Within r2SCAN, orthorhombic In4Pd3RhSr2 (space group C222, No. 21) is found to have an electronic density of states near the Fermi level (within about 0.4 eV) of 0.494 states/eV per atom.

A (001) slab of orthorhombic SnInZr (space group Cmcm, No. 63) (slab thickness = 8.3 Å) was studied in v2-sregTM, where its electronic density of states near the Fermi level (within about 0.2 eV) equals 0.718 states/eV per atom.

Within HISS, a (11-20) slab of hexagonal CdBaOS (space group P63mc, No. 186) (slab thickness = 8.3 Å) is found to have a calculated VBM–CBM gap of 3.68 eV.

Hf substituting for Ti in Ti3Ir2Sn3 (space group P-62m) (1 in 9) was studied in r2SCAN, where its ΔE_sub equals -0.04 eV.

The neutral niobium vacancy (next to 3 Cu, 1 Ru and 4 W) in rhombohedral CuRuW2Nb4 (space group R-3m, No. 166) (32-atom simulation cell) was studied in r2SCAN+SOC, where its electronic density of states near the Fermi level (within about 0.4 eV) equals 0.595 states/eV per atom.

A (110) slab of tetragonal Au2InSb (space group P4/mmm, No. 123) (slab thickness = 5.6 Å) was studied in MS-B86bl, where its work function φ equals 4.25 eV.

Within MACE-MPA-0 (machine-learned potential), Mo2WPt6CuNi2 (space group Cmmm) is found to have a transverse sound velocity vt of the polycrystalline aggregate of 2.379 km/s and a θD from elastic constants of 324.6 K.

A freestanding sheet of monoclinic BiSb5Se6Te3 (space group Cm, No. 8) (2L) was studied in r2SCAN+D3(BJ), where its conduction band minimum below the vacuum level equals 4.64 eV.